Within HSE12, ZrMoNi$_2$Si$_4$ in P4mm is found to have an electronic DOS in a window of about ±0.2 eV centered on the Fermi energy of 0.289 states/eV per atom.

Rh$_6$Pt in C2/m (+0.8% strain applied along the [010] axis) was studied in hybrid DFT (HSE06), where its electronic DOS in a window of about ±0.2 eV centered on the Fermi energy equals 0.898 states/eV per atom, its elastic strain energy equals 0.904 meV atom⁻¹ and its uniaxial tensile stress (negative in compression) equals 2.659 GPa.

Ba2Cd2As2O in I4/mmm was studied in MS-PBEl, where its electronic DOS in a window of about ±0.2 eV centered on the Fermi energy equals 0.114 states/eV per atom.

Within DFT-PBEsol, URhAl in P-62m is found to have an electronic DOS in a window of about ±0.2 eV centered on the Fermi energy of 1.686 states/eV per atom, a spin polarisation near the Fermi level of 50.25 % and a largest atomic spin magnetic moment of 1.552 Bohr magnetons. Experiment gives it an ordered moment of 0.94 μB (ZrNiAl type, for U, polarized neutron diffraction).

ScLi$_4$Sn in F-43m was studied in DFT-PBEsol, where its electronic DOS in a window of about ±0.2 eV centered on the Fermi energy equals 0.842 states/eV per atom.

vanadium aluminum carbide MAX phase (biaxially strained by -1.6% in the (11-20) plane) was studied in DFT-PBEsol, where its electronic DOS in a window of about ±0.2 eV centered on the Fermi energy equals 0.537 states/eV per atom, its elastic strain energy equals 7.855 meV atom⁻¹ and its average in-plane normal stress (+ tensile, − compressive) equals -6.727 GPa.

Within DFT (r2SCAN), ZrTaMo$_4$ in Cmmm ([010], [001] shear strain component = +2.4%) is found to have an electronic DOS in a window of about ±0.2 eV centered on the Fermi energy of 0.515 states/eV per atom, an elastic strain energy of 2.564 meV atom⁻¹ and a shearing stress of 1.977 GPa.

Within HSE12, Pd6CoAl2 in Fmmm (remark: not the ground state) is found to have an electronic DOS in a window of about ±0.2 eV centered on the Fermi energy of 0.209 states/eV per atom, a spin polarisation near the Fermi level of 9.65 % and a largest atomic spin magnetic moment of 2.583 Bohr magnetons.

MgPd$_5$Cd$_2$ in I4/mmm was studied in DFT (r2SCAN), where its electronic DOS in a window of about ±0.2 eV centered on the Fermi energy equals 0.218 states/eV per atom, its shear modulus (VRH average) equals 40.06 GPa, its Young's modulus (Voigt–Reuss–Hill average) equals 109.3 GPa, its elastic constant C$_{11}$ equals 198.1 GPa, its elastic constant C$_{12}$ equals 74.85 GPa and its elastic constant C$_{13}$ equals 130.1 GPa.

Within GFN1-xTB (tight binding), SnSi4C3Ge2 in Imm2 (-0.5% biaxial strain in the (100) plane) is found to have an electronic DOS in a window of about ±0.2 eV centered on the Fermi energy of 0.154 states/eV per atom, an elastic strain energy of 0.339 meV atom⁻¹ and an average in-plane normal stress (+ tensile, − compressive) of -0.731 GPa.

delta-Pd2Al3 in P-3m1 was studied in revTPSS, where its electronic DOS in a window of about ±0.2 eV centered on the Fermi energy equals 0.238 states/eV per atom.

Within DFT (r2SCAN), MoPt5 in P-62m is found to have an electronic DOS in a window of about ±0.2 eV centered on the Fermi energy of 1.137 states/eV per atom.

Within rSCAN, Hf$_3$Ge$_2$ in P4/mbm (at 10 GPa) is found to have an electronic DOS in a window of about ±0.2 eV centered on the Fermi energy of 0.608 states/eV per atom.

Within DFT (LDA), nickel titanium in P4/nmm is found to have an electronic DOS in a window of about ±0.2 eV centered on the Fermi energy of 1.163 states/eV per atom and an average Fermi velocity of 2.334 10⁵ m/s.

HgIrLi$_2$ in I4/mmm was studied in LAK, where its electronic DOS in a window of about ±0.2 eV centered on the Fermi energy equals 0.350 states/eV per atom.

Ta$_2$In in I4/mmm was studied in r2SCAN+SOC, where its electronic DOS in a window of about ±0.2 eV centered on the Fermi energy equals 0.716 states/eV per atom and its average Fermi velocity equals 3.870 10⁵ m/s.

Within DFT (r2SCAN), Nb6FeSb2 in P-62m (on the lattice of Nb6FeBi2) is found to have an electronic DOS in a window of about ±0.2 eV centered on the Fermi energy of 0.679 states/eV per atom.

UHg$_2$ in P6/mmm was studied in DFT (LDA), where its electronic DOS in a window of about ±0.2 eV centered on the Fermi energy equals 1.771 states/eV per atom, its average Fermi velocity equals 1.781 10⁵ m/s, its spin polarisation near the Fermi level equals 60.44 % and its largest atomic spin magnetic moment equals 2.402 Bohr magnetons.

VTa$_2$TiN$_4$ in P3m1 was studied in WC, where its electronic DOS in a window of about ±0.2 eV centered on the Fermi energy equals 0.419 states/eV per atom.

NbSnSSe$_3$ in Cm was studied in r2SCAN+rVV10, where its electronic DOS in a window of about ±0.2 eV centered on the Fermi energy equals 0.400 states/eV per atom.

Within hybrid DFT (HSE06), EuCo4As3 in P4/mmm is found to have an electronic DOS in a window of about ±0.2 eV centered on the Fermi energy of 0.302 states/eV per atom, a spin polarisation near the Fermi level of 11.16 % and a largest atomic spin magnetic moment of 6.929 Bohr magnetons.

Within DFT (r2SCAN), Fr$_2$AgCl$_6$ in Fm-3m (at 3 GPa) is found to have an electronic DOS in a window of about ±0.2 eV centered on the Fermi energy of 0.396 states/eV per atom.

MnBi2O6 in P-31m (on the lattice of MgBi2O6) was studied in WC, where its electronic DOS in a window of about ±0.2 eV centered on the Fermi energy equals 0.409 states/eV per atom, its spin polarisation near the Fermi level equals 10.94 % and its largest atomic spin magnetic moment equals 2.679 Bohr magnetons.

HfTaNb$_2$W$_4$ in C2/m was studied in rMS-RPBEl, where its electronic DOS in a window of about ±0.2 eV centered on the Fermi energy equals 0.946 states/eV per atom.